Computed values

When Na₃VO₄ [#121] (at p = 4 GPa) is calculated with PET-OMat-S (machine-learned potential), the V/N is 14.4 Å³/atom. When Nb₅Ge₃ [#140] is calculated with DFT (r2SCAN), the density of states within about 0.4 eV of the Fermi energy is 0.399 states/eV per atom. We ran GW (G0W0 from PBE) on Si₂GeO₆ [#5] and found that its calculated Eg^dir is 8.165 eV. When Sr₂GaTaO₆ [#87] (ε_[001] = -1%, uniaxial) is calculated with DFT (PBEsol), the strain averaged over the two transverse directions is 0.341 %. When Mg₃Zn₄O₇ [#160] (R3m atomic arrangement with 43% mixed pairs) is calculated with SCAN, the calculated Eg^dir is 1.756 eV. When ordered Ga₀.₅Al₀.₅ [#12] (+3% isotropic strain within the (001) plane) is calculated with LAK, the mean Fermi velocity ⟨vF⟩ is 13.84 10⁵ m/s. We ran PET-OMat-S (machine-learned potential) on InAlO₃ [#194] (uniaxial strain ∥ [0001]: +1%, transverse dimensions constant) and found that its min. optical phonon freq. at Γ (imag. as negative) is 89.75 cm^-1. We ran DFT (PBEsol) on ThPt₂Ge₂ [#129] (+2% isotropic strain within the (001) plane) (remark: doubtful) and found that its elastic strain energy is 7.181 meV atom⁻¹. We ran CHGNet 0.3.0 (machine-learned potential) on La₂RuAlO₆ [#123] and found that its min. optical phonon freq. at Γ (imag. as negative) is -251.8 cm^-1. When Pb₃HgSnS₅ [#107] (at p = 2 GPa) is calculated with DFT (PBEsol), the dilatation ΔV/V is -3.178 %. When ordered Sn₀.₅Ge₀.₅Te₂ [#36] (-0.75% isotropic strain within the (010) plane) is calculated with rev-vdW-DF2, the a is 4.229 angstrom, the length of lattice vector b is 14.80 angstrom, the length of lattice vector c is 11.85 angstrom, the density ρ is 6.283 g/cm^3, the mean nearest-neighbour distance is 2.810 angstrom and the shortest Sn–X distance (X in the first shell) is 2.911 angstrom. When ordered Ge₀.₅Si₀.₅O₂ [#4] is calculated with DFT (PBE), the formation energy per atom is -2.07 eV atom⁻¹. When Fe₂Pt₃PdNi₂ [#25] is calculated with EAM (force field) (remark: without LO-TO splitting), the highest phonon wavenumber at q = 0 (without LO–TO splitting) is 251 cm^-1. When PbCdSe₂ [#160] (at p = 1 GPa) is calculated with PET-MAD-S 1.6 (machine-learned potential), the V/N is 32.8 Å³/atom. We ran vdW-DF-cx on Ti2VMoSi4 [Pmm2] and found that its V/N is 14.3 Å³/atom. When a two-dimensional (2D) nanosheet of MoSeTe is calculated with DFT (PBEsol) (remark: without LO-TO splitting), the highest phonon wavenumber at q = 0 (without LO–TO splitting) is 327 cm^-1. We ran PET-OMAD-S (machine-learned potential) on PbSi [#216] and found that its V/N is 29.5 Å³/atom. We ran HSE06@PBE on AgLiBeS2 [I-4m2] and found that its calculated Eg^dir is 3.361 eV. When Hf₄SO₇ [#1] is calculated with SevenNet-l3i5 (machine-learned potential), the min. optical phonon freq. at Γ (imag. as negative) is 78.68 cm^-1. When Si₂CGe [#115] ((001)-plane biaxial strain: +2%, cell clamped out of plane) is calculated with DFT (PBE), the mean nearest-neighbour distance is 2.115 angstrom, the shortest Si–X distance (X in the first shell) is 2.036 angstrom and the longest Si–X distance (X = first-shell neighbor) is 2.036 angstrom. We ran CHGNet 0.3.0 (machine-learned potential) on Ni₄In₇Sb [#160] (+1.2% isotropic strain within the (0001) plane) and found that its V/N is 20.0 Å³/atom. We ran DFT (r2SCAN) on Pt₂Ga₃ [#164] and found that its density ρ is 12.15 g/cm^3, its mean nearest-neighbour distance is 2.524 angstrom, its a is 4.248 angstrom, its length of lattice vector c is 5.242 angstrom and its mean radius of the first coordination shell around the gallium site is 2.777 angstrom. In experiments on Pt2Ga3 (P-3m1), a = 4.23, c = 5.18 Å (Ni2Al3 type, X-ray diffraction). We ran DFT (PBEsol) on alpha-Na₂MoO₄ (ε_[001] = +1%, uniaxial) and found that its static εr is 6.5. As measured, unstrained Na2MoO4 (α, Fd-3m) has a static permittivity of 4.1 (ceramic, at 13.394 GHz, sintered at 660 °C). When C15 TaV₂ [#227] is calculated with r2SCAN+D3(BJ)+SOC, the density of states within about 0.2 eV of the Fermi energy is 1.285 states/eV per atom. When Ba₃CdF₈ [#221] is calculated with DFT (PBE), the formation energy per atom is -3.43 eV atom⁻¹. When ordered Ge₀.₉Si₀.₁ [#160] is calculated with SevenNet-0 (machine-learned potential), the min. optical phonon freq. at Γ (imag. as negative) is 33.13 cm^-1. When HfNbO4 [R-3m] (-3% biaxial strain in the (0001) plane) is calculated with DFT (LDA), the calculated band gap Eg is 0.00 eV. When cubic VFeSb is calculated with DFT (r2SCAN), the Hill shear modulus is 69.01 GPa, the VRH-averaged elastic modulus E is 183.1 GPa, the C11 is 314.4 GPa, the C12 is 106.4 GPa and the C44 is 52.14 GPa. We ran DFT (PBEsol) on LiZnF₃ [#62] and found that its Hill shear modulus is 33.81 GPa, its VRH-averaged elastic modulus E is 89.12 GPa, its Voigt-Reuss-Hill Poisson ratio ν_VRH is 0.318, its longitudinal wave speed cL in a polycrystal is 5.504 km s⁻¹ and its shear sound speed (polycrystalline) is 2.845 km s⁻¹. When ordered YIn₀.₅Ga₀.₅O₃ [#187] is calculated with DFT (PBEsol), the calculated Eg^dir is 2.636 eV. We ran DFT (PBE) on InGa2Sb2As [P3m1] and found that its density of states within about 0.2 eV of the Fermi energy is 0.069 states/eV per atom. When YO [#216] (+1% isotropic strain within the (110) plane) is calculated with optB88-vdW, the calculated band gap Eg is 0.00 eV.